scheelite-type silver pertechnetate (No. 88), uniaxial ε_[001] = +3%, ε⊥ = 0 by optB88-vdW -> effective mass of electrons 1.06 m_e
MgFBr (No. 194) by r²SCAN -> effective mass of electrons 0.39 m_e
α-lithium aluminum hexahydride, uniaxial ε_[0001] = +3%, ε⊥ = 0 by MS2 -> effective mass of electrons 0.65 m_e
Cs2TeCl3Br3 (No. 160) by GGA-PBEsol (remark: doubtful) -> effective mass of electrons 0.50 m_e
Pb3Mg3S5Se (No. 156) by GGA-PBEsol -> effective mass of electrons 0.36 m_e
InScZnO4 (R3m), at 8 GPa by DFT-LDA -> effective mass of electrons 0.28 m_e
niobium pentafluoride (No. 87) by r²SCAN (remark: doubtful) -> effective mass of electrons 2.83 m_e
W2ZnMgO8 (No. 3) by GGA-PBEsol -> effective mass of electrons 1.59 m_e